Calculated properties

At the DFT (PBEsol) level, MgP₂Pd₅Sr in P4/mmm shows a density of states within about 0.4 eV of the Fermi energy of 0.339 states/eV per atom. At the r2SCAN meta-GGA level, Hf substituting for Sc in ScZrRh2 in P4/mmm (1 in 8) shows a length of lattice vector a of 4.647 Å, a c of 3.188 Å, an average distance from the dopant site to its 8 nearest neighbors of 2.784 Å and a relative change in volume per atom of 0.301 %. At the r2SCAN meta-GGA level, In₂OSc₂Y₂ in I4/mmm (remark: doubtful: the average over energy may be far from the value at the Fermi level itself, and can even change the other way) shows a density of states within about 0.4 eV of the Fermi energy of 0.508 states/eV per atom. According to HSE06 hybrid DFT, Mg₃N₃W in Cmcm has a calculated E_LUMO − E_HOMO of 0.000 eV. According to r2SCAN meta-GGA, Zr3TiAs4 in P3m1 has a length of lattice vector a of 3.787 Å, a c of 12.68 Å, a density ρ of 6.551 g/cc, a mean nearest-neighbour distance of 2.658 Å and a closest atom–atom distance of 2.550 Å. At the SOGGA level, the La₂LuO₆Sc(11-20) surface in P3m1 (3.7 Å slab) (remark: doubtful: it includes the strain energy of another functional's geometry) shows a surface formation energy of 0.72 J m⁻². At the TM level, the CaZn(11-20) surface in R-3m (10.9 Å slab) shows a density of states within about 0.2 eV of the Fermi energy of 0.971 states/eV per atom. According to r2SCAN+SOC, a neutral germanium antisite on the iridium site in Ca₃Ge₄Ir₄ in I-43m (33-atom host supercell) has a density of states within about 0.4 eV of the Fermi energy of 0.270 states/eV per atom.